DFT results

r2SCAN predicts that Ar solute atom at the [001] symmetric tilt Σ5 (310) grain boundary in face-centred cubic Cu (Cu substitutional site, 1.1 Å off the boundary plane, 1 solute/0.81 nm²) (remark: this method missed its lab check) has a segregation energy ΔE_seg from a bulk Cu substitutional site (negative if bound) of -1.41 eV.
r2SCAN gives Hf at the coincidence heterointerface formed by Ta-terminated trigonal Ta2N(0001) and Cu(111) (substituting on the most open Cu site, one solute atom per 0.72 nm², matched at 13:9 surface cells, rotated by 13.9°, Ta2N strained by -1.2% and -1.2%) (remark: not checked against measurements; an idealized interface, with no sites tried inside the Ta2N) a segregation energy ΔE_seg from a bulk Cu substitutional site (negative if bound) of -0.22 eV.